Calculated properties

bare (1̄11)-oriented monoclinic HfO₂ surface, ordered monolayer of the alcohol C18H38O (R-OH → RO* + H*, R = octadecyl, H* on a surface anion), grafting density 2.29 molecules/nm², 1 per simulation cell | rev-vdW-DF2 (remark: this kind of calculation missed its lab check; such tilts were far too large) | polar angle of the tail axis measured from the substrate normal 66 deg
alpha-phase Al₂O₃ with a clean exposed (0001) plane, ordered monolayer of the amine C4H11N (R-NH2 → RNH2*, R = butyl), grafting density 2.56 molecules/nm², 1 per simulation cell | rev-vdW-DF2 (remark: this kind of calculation missed its lab check; such tilts were far too large) | polar angle of the tail axis measured from the substrate normal 84 deg
clean silver (111) surface, ordered monolayer of the carboxylic acid C5H10O2 (R-COOH → RCOO* + ½ H2, R = butyl), grafting density 4.63 molecules/nm², 1 per simulation cell | rev-vdW-DF2 (remark: this kind of calculation missed its lab check; such tilts were far too large) | polar angle of the tail axis measured from the substrate normal 42 deg
clean cobalt (0001) surface, ordered monolayer of the phosphonic acid C4H11O3P (R-PO(OH)2 → RPO3* + H2, R = butyl), grafting density 3.17 molecules/nm², 1 per simulation cell | rev-vdW-DF2 (remark: this kind of calculation missed its lab check; such tilts were far too large) | polar angle of the tail axis measured from the substrate normal 81 deg
clean molybdenum (110) surface, ordered monolayer of the phosphonic acid C11H25O4P (R-PO(OH)2 → RPO3H* + ½ H2, R = 11-hydroxyundecyl), grafting density 3.58 molecules/nm², 1 per simulation cell | rev-vdW-DF2 (remark: this kind of calculation missed its lab check; such tilts were far too large) | polar angle of the tail axis measured from the substrate normal 53 deg
bare anatase TiO2(101), ordered monolayer of the sulfonic acid C8H18O3S (R-SO3H → RSO3* + H*, R = octyl, H* on a surface anion), 2.58 molecules per nm², 1 per cell | rev-vdW-DF2 (remark: this kind of calculation missed its lab check; such tilts were far too large) | polar angle of the tail axis measured from the substrate normal 62 deg
clean ruthenium (0001) surface, ordered monolayer of the phosphonic acid C6H7O3P (R-PO(OH)2 → RPO3H* + ½ H2, R = phenyl), grafting density 3.17 molecules/nm², 1 per simulation cell | rev-vdW-DF2 (remark: this kind of calculation missed its lab check; such tilts were far too large) | polar angle of the tail axis measured from the substrate normal 4 deg
bare Cu(100), ordered monolayer of the thiol C10H5F17S (R-SH → RS* + ½ H2, R = 1H,1H,2H,2H-perfluorodecyl), 3.16 molecules per nm², 1 per cell | rev-vdW-DF2 (remark: this kind of calculation missed its lab check; without the metal adatoms that real thiolates bind; such tilts were far too large) | polar angle of the tail axis measured from the substrate normal 43 deg
bare (1̄11)-oriented monoclinic ZrO₂ surface, ordered monolayer of the phosphonic acid C6H7O3P (R-PO(OH)2 → RPO3H* + H*, R = phenyl, H* on a surface anion), grafting density 2.25 molecules/nm², 1 per simulation cell | rev-vdW-DF2 (remark: this kind of calculation missed its lab check; such tilts were far too large; protons moved, so the layer isn't quite the equation's product) | polar angle of the tail axis measured from the substrate normal 10 deg
bare TiN(100), ordered monolayer of the phosphonic acid C8H19O3P (R-PO(OH)2 → RPO3* + H2, R = octyl), 3.74 molecules per nm², 1 per cell | rev-vdW-DF2 (remark: this kind of calculation missed its lab check; such tilts were far too large) | polar angle of the tail axis measured from the substrate normal 48 deg
OH/NH-terminated β-Si₃N₄(0001) (6.0 and 6.0 nm⁻², respectively), ordered monolayer of the aminosilane C15H35NSi (O-H* + R-SiMe2(NMe2) → O-SiMe2R* + HNMe2, R = undecyl), grafting density 2 molecules/nm², 1 per simulation cell | rev-vdW-DF2 (remark: this kind of calculation missed its lab check; such tilts were far too large) | polar angle of the tail axis measured from the substrate normal 67 deg